First-principles data

| compound | case | method | remark | transition level above valence band of amorphous InGaZnO4 (+5/+4) [eV] | transition level above valence band of amorphous InGaZnO4 (+4/+3) [eV] |
|---|---|---|---|---|---|
| an O vacancy with added NH near the interface of amorphous SiO2 on amorphous InGaZnO4 | 6.4 Å into the amorphous InGaZnO4 from interface 1 | HISS | one site in one model; a metastable level in HSE06; the passivant doesn't stay bonded at the defect; includes a wider rearrangement of the stack; an unsure charge correction; the same calculation in HSE06 missed its lab check | 2.27 | 1.51 |